Computed values

With HSE06 ΔSCF on r2SCAN+rVV10 geometries, we obtain for a C atom (in a molecule with no bond to the surface; bonded to H, 2 C and Ru; one of 8 alike) of intact adsorbed Ru(EtCp)2 on hydroxylated α-Al2O3(0001), with 15.3 bridging OH per nm² (coverage 0.73 per nm²) (remark: not checked against measurements) a core-level C 1s binding-energy shift (relative to C bonded to H, 2 C and Ru in gaseous Ru(EtCp)2, a mean over 8 such atoms) of -0.95 eV.